DFT results

r2SCAN run on Ca2Sn6Zn3 (No. 63) finished: DOS at EF with SOC = 0.22 per eV per atom
r2SCAN+rVV10 run on KPd2Sb2 (C2/m) finished: Bader partial charge averaged over K sites = 0.76 e, Bader partial charge averaged over Pd sites = -0.49 e, Bader partial charge averaged over Sb sites = 0.11 e
r2SCAN+rVV10 run on Cl12NP2Ta (No. 15) finished: mean Bader basin volume V_Bader of Ta = 10.7 Å3, mean Bader basin volume V_Bader of P = 5.0 Å3, mean Bader basin volume V_Bader of N = 17.7 Å3, mean Bader basin volume V_Bader of Cl = 30.7 Å3
r2SCAN run on Ba2CuPt3Sn4 (No. 115) finished: zz component of the Ba electric-field-gradient tensor in its principal axis system = 3.27 ×10²¹ V/m², Ba-site field-gradient asymmetry parameter = 0.40, magnitude of the Ba quadrupole coupling constant = 18.7 MHz, maximum barium nuclear quadrupole resonance (NQR) frequency = 9.58 MHz, zz component of the Cu electric-field-gradient tensor in its principal axis system = 0.76 ×10²¹ V/m², Cu-site field-gradient asymmetry parameter = 0.00
r2SCAN+U run on Cl2Cr4O7Si2 (No. 7) finished: n(Cr 3d) per atom summed over filled states = 4.4, centroid of the occupied Cr 3d PDOS (E_VBM = 0) = -1.76 eV, n(Si 3p) per atom summed over filled states = 0.9, centroid of the occupied Si 3p PDOS (E_VBM = 0) = -6.96 eV, n(O 2p) per atom summed over filled states = 5.1, centroid of the occupied O 2p PDOS (E_VBM = 0) = -5.48 eV
r2SCAN run on Mg2O8Pt3 (No. 12) finished: zz component of the Mg electric-field-gradient tensor in its principal axis system = 0.48 ×10²¹ V/m², Mg-site field-gradient asymmetry parameter = 0.60, magnitude of the Mg quadrupole coupling constant = 2.33 MHz, maximum magnesium nuclear quadrupole resonance (NQR) frequency = 0.658 MHz
r2SCAN+U run on Li8Mn2O11Pa2 (No. 1) finished: band gap pressure coefficient = -12.2 meV/GPa, theoretical slope of Eg versus the natural logarithm of volume = 0.86 eV, theoretical logarithmic volume derivative of the minimum direct bandgap = 0.58 eV, logarithmic volume derivative of the magnetic moment = 0.03, bulk modulus = 70.7 GPa
r2SCAN run on Sc2ZrGa2 (P4/mbm) finished: mean Bader basin volume V_Bader of Sc = 12.4 Å3, mean Bader basin volume V_Bader of Zr = 23.4 Å3, mean Bader basin volume V_Bader of Ga = 26.5 Å3